DFT results

formula; system; functional; remark; log10 of the reaction probability per collision from the gas (300 °C, if the layer doesn't block it)
loss of one H atom from adsorbed CH3OH to the Mo(321) surface, leaving CH2OH* and H*, at a CO precoverage of 9.0 per nm²; lateral cell area: 1.11 nm²; harmonic transition-state theory on r2SCAN+rVV10//rev-vdW-DF2; "the same calculation in rev-vdW-DF2 missed its lab check on clean surfaces' barriers; the layer has a lower arrangement that the search missed; the search may have missed a lower arrangement of the layer; any barrier to entering the layer is left out"; -4.7
CH3OH* → CH2OH* + H* on Ir(211) at a MeCp precoverage of 1.6 nm⁻²; lateral cell area: 1.82 nm²; harmonic transition-state theory on r2SCAN+rVV10//rev-vdW-DF2; "the same calculation in rev-vdW-DF2 missed its lab check on clean surfaces' barriers; any barrier to entering the layer is left out"; -0.1
reaction Rh(acac)3* → Rh(CH3C(O)CHC(CH2)O)(acac)2* + H* on Rh(211) precovered with 0.6 CH3 per nm²; 1.78 nm² cell, acac: acetylacetonate; harmonic transition-state theory on optB88-vdW//rev-vdW-DF2; "the same calculation in rev-vdW-DF2 missed its lab check on clean surfaces' barriers; any barrier to entering the layer is left out; may be too fast, as any rise to the separated fragments isn't counted"; 0.0
reaction RuCp2* → Ru(cyclo[CCHCHCHCH])(Cp)* + H* on Ru(10-15) precovered with 8.9 CO per nm²; lateral cell area: 1.69 nm²; harmonic transition-state theory on RPBE//rev-vdW-DF2; "any barrier to entering the layer is left out; may be too fast, as any rise to the separated fragments isn't counted"; -37.9